{"formula": "aqueous reaction with reactants H2O and Zr(OH)3(NHZrF3) and products Zr(OH)3(NH2) and ZrF3(OH)", "case": "1 molar in pure water, molecules treated as undissociated, explicit solvent omitted", "xc": "PBE0-D3(BJ)/SMD//B3LYP-D4", "remark": "checked against only a few measurements", "reaction free energy at 25 °C [kJ/mol]": -61.6}
{"formula": "interstitial H in amorphous In-Ga-Zn oxide (In:Ga:Zn = 1:4:1)", "case": "mean over sites, Fermi level at the conduction band minimum, against ½H2", "xc": "HISS", "remark": "a learned potential made the glass; not checked against measurements", "formation energy of the defect in the +1 charge state [eV]": 0.04, "formation energy E_form at net charge -1, using only hydride-type structures at net charge -1 [eV]": 0.47}
{"formula": "In2O3 in the amorphous state", "case": "O vacancy (charge +1)", "xc": "r2SCAN meta-GGA", "remark": "not checked against measurements; a learned potential made the glass; such forms are almost never the stable ones; most sites may ionize in a larger cell", "standard deviation of the full EPR spectrum due to In, Ga and H hyperfine coupling, averaged over 6 sites [mT]": 270.8, "rms width of the whole ESR spectrum from In, Ga and H hyperfine splittings (smallest of 6 sites) [mT]": 201.7, "SD of the complete ESR hyperfine pattern from In, Ga and H (maximum of 6 sites) [mT]": 357.0, "site-to-site variability (1σ) of the overall EPR envelope width, taken as a standard deviation, from In, Ga and H hyperfine structure (6 sites) [mT]": 65.0}
{"formula": "bulk LaF3", "sg": "P-3c1", "case": "etch reaction LaF3(s) + HBr(g) → LaF2Br(g) + HF(g)", "xc": "RPBE//r2SCAN+rVV10", "remark": "only r2SCAN+rVV10 has a lab check's verdict", "overall reaction energy per removed atom [eV]": 2.37}
{"formula": "an isolated pair of neutral Os and Pt atoms", "case": "lowest electronic state found, relative to the separate atoms", "xc": "scalar-relativistic r2SCAN", "remark": "not checked against measurements; lacks spin-orbit coupling, which matters here", "pair potential V(r) at r = 1.1 Å [eV]": 188.5, "pair potential V(r) at r = 1.2 Å [eV]": 114.8, "pair potential V(r) at r = 1.3 Å [eV]": 69.17, "pair potential V(r) at r = 1.4 Å [eV]": 41.00, "pair potential V(r) at r = 1.5 Å [eV]": 23.60, "pair potential V(r) at r = 1.6 Å [eV]": 12.89}
{"formula": "reaction H2* + Br* → HBr* + H* on Si-terminated TiSi(210) (axes b < c < a)", "xc": "rev-vdW-DF2", "r‡(H–H), breaking bond [Å]": 1.64, "H-Br bond length in the transition state (forming bond) [Å]": 1.48, "rigid-slab imaginary frequency at the first-order saddle point, given as a positive number [cm^-1]": 191, "net charge on the adsorbate at the saddle point (Bader partitioning) [e]": -0.52, "ZPE difference between transition state and initial state [eV]": -0.11}
{"formula": "InGaZnO4 in the amorphous state", "case": "Ga atom (neighbours O at 1.84, 1.84 and 1.90 Å; nearest metal Zn at 3.03 Å; 1.73 Å from the defect) with the most spin in its sphere at an O vacancy (charge +1; the missing O was bonded to 1 Ga and 2 Zn; nearest metals Ga at 1.7 Å, Zn at 2.1 Å, Zn at 2.4 Å, Ga at 3.2 Å and Ga at 3.4 Å)", "xc": "r2SCAN meta-GGA", "remark": "not checked against measurements; a learned potential made the glass; it may ionize in a larger cell; this method's Ga and In couplings were 30 to 70% too small in two measured radicals; the isotropic part lacks core polarization; this form is never the stable one in HSE06", "A_iso(⁶⁹Ga) [MHz]": 2032, "⁶⁹Ga hyperfine tensor principal component with the smallest absolute value [MHz]": 1970, "intermediate-magnitude ⁶⁹Ga A-tensor principal component [MHz]": 1971, "⁶⁹Ga hyperfine coupling Azz (largest-magnitude principal value) [MHz]": 2156}
{"formula": "C adsorbed on free-standing single-layer 2H-WSe2", "xc": "dielectric-dependent range-separated hybrid r2SCAN", "remark": "the same atoms are lower as another defect; such values missed their lab check", "acceptor ionization energy (-/0) [eV]": 2.31, "(-/0) defect level below the bottom of the conduction band [eV]": 0.26, "(0/-1) transition level referenced to vacuum [eV]": -3.45}
{"formula": "2H-MoTe2", "case": "Hf on the Mo site", "xc": "DD-RSH-CAM", "remark": "spin-orbit coupling matters here, and is left out; less sure for a partly filled d or f shell", "acceptor ionization energy (-/0) [eV]": 0.31, "(-/0) defect level below the bottom of the conduction band [eV]": 0.83, "(2-/-) defect level above the top of the valence band [eV]": 0.66, "(2-/-) defect level below the bottom of the conduction band [eV]": 0.48}
{"formula": "reaction dmap* → CH3N(CH3)CH2C(CH3)O* + H* on Si-terminated NiSi2(111)", "case": "dmap: 1-dimethylamino-2-propoxide", "xc": "RPBE//rev-vdW-DF2", "remark": "the barrier may be too low, as DFT didn't follow the whole path", "ETS − EIS, with the adsorbed reactant as initial state [eV]": 1.60}
{"formula": "diamond cubic Si", "case": "complex of the H interstitial and substitutional Pd, total magnetic moment 1 μB for q = 0 and 0 μB for q = -1", "xc": "r2SCAN meta-GGA", "remark": "the spin is unsure; one vibration describes it poorly; such barriers missed their lab check, and real ones can be far lower", "classical e⁻ capture barrier (CCD curve crossing, q_initial = 0) [eV]": 0.00, "non-radiative electron-capture barrier by Marcus theory, starting from charge state 0 [eV]": 0.00}
{"formula": "monoclinic HfO2", "sg": "P2_1/c", "case": "Mn on the Hf site, charge -1, spin 2, about C1 symmetry, nucleus: O with 3 Hf at 2.08 to 2.18 Å and 1 Mn at 2.26 Å, 2.26 Å from the atom with the most spin", "xc": "HSE06 hybrid DFT", "integrated p spin density inside the atomic PAW sphere [electrons]": 0.029}
{"formula": "alpha-quartz SiO2", "sg": "P3_221", "case": "complex of F on the O site and C on the Si site, charge 0, C1 symmetry, atom: the defect's F, with 1 Si as neighbours", "xc": "r2SCAN meta-GGA", "on-site IFC along the stiffest principal axis (rest of the lattice fixed) [eV/Å²]": 37.0, "middle eigenvalue of the on-site force-constant matrix with all other atoms held fixed [eV/Å²]": 3.80, "smallest eigenvalue of the on-site force-constant matrix with all other atoms held fixed [eV/Å²]": 3.62}
{"formula": "amorphous Si3N4 with 4.3 NH2 and 4.3 NH per nm²", "case": "reaction [C4H10N]H* + Hf(NMe2)4 → [C4H10N]Hf(NMe2)3* + HNMe2 (Hf(NMe2)4 = tetrakis(dimethylamido)hafnium) at a full inhibitor layer of butylamine (bound by BuNH2 → C4H11N*; 1.7 per nm²), less one molecule per cell,, 1.16 nm² cell, gas at 10 Pa", "xc": "transition-state theory on HSE06-D3(BJ)//r2SCAN+rVV10", "remark": "not checked against measurements; its edge-sharing tetrahedra may be unusually reactive; one patch of a glass that a learned potential made; the slab has a lower form; with estimated vibrations", "log10 k_fwd (k_fwd in s⁻¹, adsorbed reactant) at 250 °C": 4.8}
{"formula": "amorphous In-Ga-Zn-O (In:Ga:Zn = 3:1:2)", "case": "In atom (neighbours O at 2.05, 2.13, 2.17 and 2.18 Å; H at 1.84 Å; nearest metal Zn at 3.05 Å; 1.84 Å from the defect) at an O vacancy holding one H (charge 0; as H on metal; the missing O was bonded to 3 In; nearest metals In at 2.0 Å, In at 2.2 Å, In at 2.4 Å, Zn at 3.4 Å and Zn at 3.5 Å)", "xc": "HSE06 on r2SCAN geometries", "remark": "a learned potential made the glass; it may ionize in a larger cell; this form is never the stable one in HSE06", "local s spin magnetization inside the PAW sphere [electrons]": 0.030, "p component of the local spin magnetization in the PAW sphere [electrons]": 0.028, "spin-up minus spin-down d occupation in the atom's PAW sphere [electrons]": 0.004}
{"formula": "antipolar Pbca phase of HfO2 with Pb substituted on 3.12% of the cation sites and 1.56% of the O sites vacant for charge compensation", "case": "relaxed lattice parameters and positions (zero stress), one Hf31PbO63 SQS, no configurational averaging", "xc": "r2SCAN+rVV10", "Pb effective coordination number": 6.0, "d_mean(Pb), bond length [Å]": 2.426, "Hf effective coordination number": 6.7, "d_mean(Hf), bond length [Å]": 2.131, "O effective coordination number": 3.4, "d_mean(O), bond length [Å]": 2.131}